Computed values

formula  space group  case  theory  result
NbFeSe₂  P2₁/c, monoclinic  Ru on the Fe site, substituted fraction x = 1/8  rVV10  electronic density of states near the Fermi level (within about 0.4 eV) 0.586 states/eV per atom; spin polarization near the Fermi level -16.95 %; total magnetic moment per cell 13.12 Bohr magnetons; largest atomic spin magnetic moment 2.262 Bohr magnetons
ZnGaNO  Pmc2₁, orthorhombic  -  SevenNet-l3i5 (machine-learned potential)  VRH shear modulus G 63.58 GPa; Hill Young's modulus EH 166.9 GPa; νH 0.312; polycrystalline longitudinal sound velocity 6.423 km s⁻¹; polycrystalline shear wave velocity 3.356 km s⁻¹; elastic Debye temperature θD 486.3 K